Relaxed structures from a DFT study of Si on C's site at the 90° Shockley partial in C (Fd-3m)

They can include metastable forms and reference structures, such as a clean host or a free molecule. Learned potentials proposed many of the starting structures, and made any amorphous part.

The defect in the dipole's cell (C575Si), relaxed in r2SCAN:
576
Lattice="12.3639 -12.4029 0.0097 13.8274 12.4029 -0.0127 0 0 10.0687" pbc="T T T"
C 12.92 -10.565 0.016
C 14.332 -10.034 0.017
C 9.909 -8.521 0.012
C 14.274 -8.491 0.012
C 11.36 -7.99 0.012
C 15.697 -7.96 0.009
C 6.927 -6.462 0.012
C 11.339 -6.439 0.009
C 15.685 -6.434 0.007
C 8.398 -5.927 0.004
C 12.798 -5.924 0.009
C 12.819 -4.38 0.008
C 17.145 -4.41 0.007
C 14.286 -3.874 0.006
C 18.591 -3.925 0.018
C 5.405 -3.847 0.004
C 9.898 -3.842 0.006
C 18.63 -2.397 0.027
C 22.823 -2.418 -0.001
C 9.961 -2.289 0.008
C 14.356 -2.332 0.004
C 2.36 -1.811 0.015
C 11.479 -1.791 0.007
C 2.193 -0.244 0.033
C 11.631 -0.247 0.017
C 0.703 0.269 0.015
C 4.979 0.318 0.046
C 13.119 0.255 0.003
C 13.257 1.8 0.005
C 22.368 1.764 0.006
C 4.83 1.893 0.007
C 8.996 1.928 0.018
C 19.262 2.227 0.033
C 14.75 2.303 0.001
C 23.805 2.333 0.004
C 10.43 2.374 0.006
C 14.822 3.849 0.002
C 19.273 3.812 0.015
C 10.484 3.899 0.005
C 11.932 4.391 0.003
C 16.309 4.36 0.003
C 20.76 4.35 0.006
C 7.633 5.947 -0.002
C 11.954 5.925 0.002
C 16.329 5.921 0.001
C 9.075 6.436 0.011
C 13.404 6.437 0
C 17.799 6.443 0.003
C 9.073 7.947 0.024
C 13.384 7.984 -0.002
C 17.773 8.011 -0.002
C 10.5 8.464 -0.003
C 14.823 8.508 -0.002
C 14.756 10.057 -0.002
C 11.852 10.548 -0.011
C 20.072 -1.933 0.114
C 8.775 0.445 0.174
C 20.402 -0.454 0.408
C 7.272 0.457 0.843
C 21.893 -0.444 1.087
C 6.944 1.943 1.138
C 7.665 -3.813 1.234
C 7.676 -2.232 1.203
C 9.265 -1.741 1.249
C 18.1 -0.322 1.232
C 15.301 0.232 1.237
C 24.735 0.252 1.246
C 15.455 1.77 1.25
C 8.325 2.474 1.248
C 5.477 4.459 1.23
C 14.127 5.923 1.236
C 12.587 10.041 1.249
C 10.746 -10.582 1.269
C 12.172 -10.047 1.272
C 12.105 -8.502 1.27
C 16.421 -8.469 1.261
C 9.148 -8.025 1.27
C 13.542 -7.98 1.27
C 9.131 -6.449 1.266
C 13.523 -6.439 1.267
C 17.836 -6.439 1.253
C 19.277 -5.956 1.263
C 6.188 -5.939 1.268
C 10.603 -5.925 1.268
C 14.968 -5.925 1.266
C 19.287 -4.456 1.275
C 10.619 -4.365 1.267
C 14.991 -4.391 1.265
C 6.174 -4.346 1.259
C 20.717 -3.967 1.312
C 12.104 -3.861 1.267
C 16.443 -3.894 1.264
C 20.716 -2.471 1.349
C 16.506 -2.359 1.261
C 3.131 -2.318 1.274
C 12.173 -2.315 1.268
C 17.956 -1.882 1.269
C 22.113 -1.941 1.259
C 4.591 -1.759 1.283
C 13.664 -1.811 1.262
C 13.801 -0.268 1.255
C 4.435 -0.197 1.343
C 9.516 -0.192 1.312
C 2.889 0.296 1.304
C 10.975 0.279 1.283
C 19.906 1.696 1.334
C 11.102 1.828 1.268
C 2.709 1.858 1.268
C 21.536 2.221 1.27
C 12.568 2.324 1.264
C 16.985 2.27 1.253
C 4.097 2.405 1.259
C 17.041 3.829 1.257
C 21.495 3.819 1.262
C 12.637 3.866 1.26
C 8.343 3.959 1.257
C 18.537 4.336 1.272
C 9.781 4.424 1.261
C 14.107 4.369 1.254
C 9.793 5.935 1.266
C 18.548 5.924 1.26
C 11.233 6.439 1.26
C 15.597 6.441 1.252
C 11.223 7.967 1.261
C 15.57 7.997 1.255
C 12.648 8.497 1.255
C 17.025 8.53 1.257
C 14 10.572 1.253
C 13.85 12.143 1.254
C 19.553 0.156 1.469
C 7.37 -0.159 2.317
C 22.487 0.203 2.441
C 6.202 2.47 2.434
C 12.923 -10.563 2.53
C 14.334 -10.031 2.533
C 9.905 -8.526 2.527
C 14.274 -8.492 2.528
C 11.359 -7.993 2.527
C 15.698 -7.967 2.524
C 6.923 -6.464 2.527
C 11.338 -6.441 2.526
C 15.684 -6.441 2.523
C 8.394 -5.924 2.521
C 12.798 -5.925 2.526
C 17.12 -5.939 2.517
C 12.819 -4.381 2.525
C 17.136 -4.428 2.523
C 8.397 -4.339 2.512
C 18.574 -3.962 2.527
C 14.285 -3.874 2.523
C 5.437 -3.817 2.522
C 9.892 -3.836 2.526
C 18.595 -2.478 2.537
C 22.821 -2.399 2.524
C 9.945 -2.279 2.53
C 14.355 -2.333 2.52
C 5.393 -2.218 2.514
C 2.353 -1.812 2.527
C 11.473 -1.788 2.531
C 15.82 -1.837 2.516
C 7.022 -1.698 2.45
C 15.949 -0.289 2.502
C 24.029 -0.283 2.477
C 2.187 -0.241 2.538
C 11.624 -0.247 2.545
C 17.407 0.185 2.473
C 0.708 0.271 2.52
C 13.122 0.256 2.529
C 17.662 1.735 2.535
C 13.26 1.798 2.52
C 22.335 1.763 2.502
C 4.805 1.943 2.525
C 8.964 1.876 2.516
C 10.414 2.35 2.523
C 14.758 2.293 2.508
C 23.795 2.324 2.51
C 14.831 3.826 2.502
C 10.473 3.887 2.519
C 6.197 3.965 2.471
C 20.758 4.347 2.525
C 11.928 4.383 2.517
C 16.318 4.356 2.512
C 7.626 4.453 2.507
C 11.949 5.917 2.514
C 16.357 5.925 2.501
C 7.627 5.954 2.515
C 9.063 6.436 2.523
C 13.411 6.43 2.475
C 17.816 6.448 2.51
C 9.072 7.944 2.542
C 13.385 7.988 2.509
C 17.786 8.028 2.512
C 10.495 8.471 2.522
C 14.822 8.509 2.511
C 14.753 10.058 2.511
C 11.842 10.565 2.5
C 19.975 -1.945 2.646
C 8.822 0.316 2.553
C 19.253 2.23 2.582
C 19.267 3.812 2.55
C 5.028 0.447 2.697
C 19.649 -0.46 2.943
C 6.518 0.453 3.375
C 18.147 -0.451 3.612
C 14.217 5.862 3.63
C 21.943 -0.315 3.738
C 6.845 1.931 3.669
C 14.125 4.344 3.746
C 15.627 6.43 3.743
C 10.737 -10.585 3.782
C 12.168 -10.049 3.787
C 12.103 -8.504 3.787
C 16.42 -8.463 3.788
C 9.158 -8.008 3.787
C 13.54 -7.981 3.787
C 9.137 -6.442 3.782
C 13.522 -6.441 3.785
C 17.839 -6.439 3.774
C 6.183 -5.94 3.786
C 10.606 -5.922 3.784
C 14.966 -5.928 3.783
C 19.278 -5.949 3.786
C 6.172 -4.35 3.779
C 10.622 -4.365 3.783
C 14.988 -4.397 3.782
C 19.288 -4.446 3.796
C 20.722 -3.956 3.818
C 12.106 -3.86 3.783
C 16.435 -3.905 3.78
C 7.659 -3.815 3.77
C 16.491 -2.381 3.779
C 3.123 -2.323 3.78
C 12.177 -2.316 3.784
C 7.667 -2.23 3.751
C 17.924 -1.933 3.768
C 22.088 -1.89 3.778
C 4.56 -1.759 3.777
C 13.667 -1.809 3.78
C 9.226 -1.742 3.809
C 13.805 -0.265 3.782
C 4.286 -0.189 3.84
C 15.293 0.237 3.768
C 2.841 0.294 3.805
C 10.925 0.284 3.817
C 24.728 0.254 3.752
C 11.09 1.825 3.787
C 15.448 1.78 3.777
C 2.705 1.863 3.785
C 12.566 2.321 3.778
C 16.967 2.282 3.777
C 21.583 2.293 3.791
C 4.098 2.421 3.786
C 8.286 2.39 3.758
C 17.034 3.836 3.778
C 21.525 3.849 3.782
C 8.321 3.919 3.765
C 12.633 3.862 3.773
C 18.53 4.346 3.791
C 9.764 4.401 3.775
C 5.481 4.455 3.752
C 9.763 5.926 3.767
C 18.54 5.926 3.78
C 11.19 6.426 3.764
C 11.215 7.966 3.775
C 15.571 7.999 3.766
C 12.637 8.54 3.758
C 17.021 8.527 3.771
C 12.579 10.066 3.751
C 14.005 10.583 3.766
C 13.856 12.148 3.759
C 20.714 -2.45 3.852
C 9.369 -0.198 3.857
C 20.129 1.723 3.857
C 20.495 0.178 3.988
C 6.426 -0.178 4.83
C 12.92 -10.563 5.05
C 9.909 -8.521 5.047
C 14.275 -8.49 5.046
C 11.36 -7.99 5.046
C 15.698 -7.959 5.043
C 6.923 -6.463 5.046
C 11.339 -6.439 5.044
C 15.686 -6.434 5.042
C 8.396 -5.926 5.038
C 12.798 -5.924 5.043
C 17.126 -5.929 5.036
C 12.819 -4.38 5.042
C 17.145 -4.41 5.041
C 8.402 -4.349 5.028
C 14.286 -3.873 5.041
C 5.403 -3.847 5.038
C 9.898 -3.843 5.04
C 22.821 -2.414 5.033
C 5.343 -2.291 5.028
C 9.961 -2.289 5.042
C 14.356 -2.331 5.039
C 2.37 -1.793 5.05
C 11.479 -1.791 5.041
C 15.829 -1.836 5.032
C 6.797 -1.724 4.962
C 15.997 -0.295 5.002
C 24.081 -0.278 5.013
C 17.553 0.19 4.962
C 22.635 0.196 4.979
C 0.704 0.273 5.05
C 13.118 0.257 5.037
C 17.701 1.736 5.01
C 13.256 1.802 5.039
C 22.367 1.765 5.041
C 4.83 1.893 5.041
C 14.75 2.306 5.035
C 23.805 2.333 5.039
C 6.204 2.449 4.967
C 10.418 2.36 5.04
C 14.828 3.849 5.036
C 19.271 3.813 5.05
C 10.465 3.872 5.039
C 6.194 3.955 5.001
C 7.626 4.442 5.023
C 11.896 4.361 5.037
C 16.312 4.358 5.037
C 20.758 4.351 5.04
C 7.629 5.947 5.032
C 11.789 5.865 5.037
C 16.333 5.915 5.036
C 9.066 6.437 5.045
Si 13.409 6.442 5.034
C 17.797 6.441 5.038
C 17.771 8.01 5.033
C 13.375 8.165 5.032
C 10.495 8.467 5.031
C 14.838 8.555 5.032
C 14.776 10.084 5.032
C 11.848 10.558 5.023
C 14.333 -10.033 5.051
C 18.591 -3.925 5.052
C 18.63 -2.397 5.061
C 20.073 -1.933 5.149
C 2.199 -0.235 5.067
C 11.63 -0.247 5.051
C 4.978 0.319 5.08
C 8.99 1.919 5.052
C 19.26 2.228 5.068
C 9.069 7.947 5.058
C 8.77 0.44 5.208
C 20.402 -0.454 5.443
C 7.269 0.454 5.878
C 21.893 -0.443 6.122
C 7.675 -2.233 6.238
C 6.942 1.941 6.174
C 10.746 -10.582 6.304
C 12.172 -10.047 6.307
C 12.105 -8.502 6.305
C 16.422 -8.468 6.296
C 9.147 -8.025 6.305
C 13.542 -7.98 6.304
C 9.13 -6.449 6.3
C 13.523 -6.439 6.302
C 17.837 -6.439 6.289
C 19.278 -5.956 6.301
C 6.184 -5.939 6.305
C 10.603 -5.925 6.302
C 14.969 -5.924 6.3
C 19.287 -4.456 6.311
C 10.619 -4.365 6.301
C 14.992 -4.391 6.299
C 6.172 -4.347 6.294
C 20.717 -3.967 6.348
C 12.104 -3.86 6.302
C 16.444 -3.894 6.298
C 7.664 -3.813 6.268
C 16.506 -2.358 6.295
C 3.134 -2.314 6.31
C 12.173 -2.315 6.302
C 17.956 -1.882 6.303
C 22.113 -1.939 6.295
C 4.592 -1.758 6.319
C 13.664 -1.81 6.297
C 9.264 -1.741 6.284
C 13.801 -0.266 6.29
C 18.1 -0.321 6.266
C 9.515 -0.193 6.346
C 15.3 0.236 6.274
C 2.89 0.3 6.34
C 10.974 0.278 6.318
C 24.734 0.253 6.283
C 11.099 1.825 6.304
C 15.454 1.776 6.29
C 2.71 1.86 6.304
C 21.535 2.221 6.305
C 12.567 2.322 6.301
C 16.983 2.272 6.29
C 4.098 2.406 6.294
C 8.322 2.47 6.283
C 17.04 3.83 6.296
C 21.494 3.819 6.296
C 12.634 3.862 6.302
C 8.338 3.956 6.294
C 14.125 4.345 6.326
C 18.535 4.337 6.309
C 9.774 4.419 6.301
C 5.478 4.459 6.265
C 9.769 5.936 6.318
C 18.542 5.923 6.3
C 11.192 6.434 6.31
C 15.628 6.433 6.326
C 11.215 7.973 6.296
C 15.573 8.002 6.299
C 12.637 8.541 6.305
C 17.025 8.532 6.294
C 12.578 10.064 6.302
C 14.002 10.582 6.292
C 13.851 12.148 6.29
C 20.716 -2.47 6.385
C 4.436 -0.196 6.378
C 19.905 1.697 6.369
C 14.217 5.863 6.44
C 19.552 0.156 6.503
C 7.369 -0.16 7.352
C 8.397 -4.339 7.546
C 7.022 -1.698 7.486
C 15.949 -0.289 7.537
C 24.03 -0.283 7.52
C 17.407 0.185 7.508
C 22.487 0.203 7.478
C 22.335 1.764 7.537
C 23.795 2.324 7.545
C 6.202 2.47 7.47
C 6.197 3.965 7.507
C 7.625 4.453 7.545
C 14.753 10.058 7.549
C 11.842 10.565 7.548
C 12.923 -10.563 7.566
C 14.334 -10.031 7.569
C 9.905 -8.526 7.561
C 14.274 -8.492 7.563
C 11.359 -7.993 7.562
C 15.698 -7.967 7.559
C 6.923 -6.464 7.563
C 11.338 -6.441 7.56
C 15.684 -6.441 7.558
C 8.394 -5.924 7.555
C 12.798 -5.925 7.56
C 17.12 -5.939 7.553
C 12.819 -4.381 7.559
C 17.136 -4.428 7.557
C 18.574 -3.962 7.562
C 14.285 -3.874 7.557
C 5.437 -3.817 7.559
C 9.892 -3.836 7.56
C 18.595 -2.478 7.571
C 22.821 -2.399 7.562
C 9.945 -2.279 7.565
C 14.355 -2.333 7.554
C 5.393 -2.218 7.55
C 2.353 -1.812 7.564
C 11.473 -1.788 7.566
C 15.82 -1.837 7.551
C 2.188 -0.241 7.573
C 11.624 -0.246 7.581
C 0.708 0.271 7.557
C 8.822 0.315 7.588
C 13.122 0.256 7.565
C 17.662 1.735 7.571
C 13.26 1.798 7.559
C 4.805 1.943 7.561
C 8.964 1.875 7.552
C 19.253 2.23 7.617
C 10.414 2.35 7.559
C 14.758 2.294 7.561
C 14.831 3.827 7.568
C 19.267 3.812 7.586
C 10.473 3.887 7.558
C 20.758 4.347 7.56
C 11.928 4.383 7.558
C 16.318 4.356 7.559
C 11.949 5.917 7.559
C 16.357 5.925 7.567
C 7.627 5.953 7.559
C 9.063 6.436 7.572
C 13.411 6.43 7.594
C 17.816 6.448 7.564
C 9.072 7.944 7.581
C 13.385 7.988 7.555
C 17.786 8.028 7.552
C 10.495 8.471 7.56
C 14.822 8.509 7.553
C 19.975 -1.946 7.681
C 5.028 0.447 7.732
C 19.649 -0.46 7.977
C 6.519 0.453 8.411
C 18.147 -0.451 8.646
C 6.847 1.932 8.705
C 10.738 -10.585 8.818
C 12.168 -10.05 8.822
C 12.103 -8.504 8.822
C 16.419 -8.464 8.823
C 9.158 -8.008 8.821
C 13.54 -7.981 8.821
C 9.138 -6.442 8.816
C 13.522 -6.441 8.819
C 17.838 -6.439 8.81
C 6.187 -5.94 8.822
C 10.606 -5.922 8.818
C 14.966 -5.928 8.817
C 19.277 -5.95 8.824
C 10.622 -4.365 8.817
C 14.988 -4.398 8.817
C 19.288 -4.446 8.831
C 6.174 -4.35 8.814
C 12.106 -3.861 8.817
C 16.435 -3.905 8.814
C 7.66 -3.814 8.804
C 16.491 -2.382 8.813
C 3.121 -2.327 8.816
C 12.177 -2.316 8.818
C 7.668 -2.23 8.786
C 17.924 -1.933 8.802
C 22.088 -1.891 8.814
C 4.559 -1.76 8.814
C 13.667 -1.81 8.815
C 9.226 -1.741 8.844
C 13.805 -0.267 8.817
C 21.942 -0.315 8.774
C 15.294 0.233 8.805
C 2.839 0.29 8.841
C 24.729 0.253 8.788
C 11.093 1.828 8.822
C 15.449 1.774 8.817
C 2.705 1.861 8.821
C 12.566 2.322 8.816
C 16.968 2.28 8.814
C 21.583 2.293 8.826
C 4.097 2.42 8.821
C 8.289 2.392 8.793
C 17.035 3.835 8.817
C 21.526 3.848 8.816
C 8.325 3.922 8.802
C 12.637 3.865 8.816
C 18.532 4.346 8.828
C 9.772 4.405 8.814
C 14.107 4.368 8.818
C 5.48 4.455 8.787
C 9.787 5.926 8.82
C 14.127 5.922 8.834
C 18.546 5.927 8.82
C 11.232 6.432 8.814
C 15.596 6.439 8.817
C 11.223 7.96 8.81
C 15.569 7.994 8.81
C 12.648 8.496 8.809
C 17.02 8.525 8.808
C 12.589 10.043 8.804
C 14.003 10.573 8.805
C 13.855 12.143 8.795
C 20.722 -3.956 8.854
C 20.714 -2.451 8.887
C 4.286 -0.19 8.875
C 9.37 -0.196 8.892
C 10.926 0.286 8.852
C 20.13 1.723 8.891
C 20.495 0.177 9.023
C 6.427 -0.177 9.865
C 6.798 -1.724 9.997
C 15.999 -0.299 10.036
C 24.082 -0.282 10.048
C 17.555 0.188 9.996
C 22.636 0.194 10.013
C 17.703 1.734 10.045
C 6.204 2.45 10.002
C 6.194 3.955 10.035
C 17.124 -5.929 10.07
C 8.403 -4.348 10.062
C 5.344 -2.291 10.062
C 15.829 -1.838 10.066
C 7.627 4.443 10.058
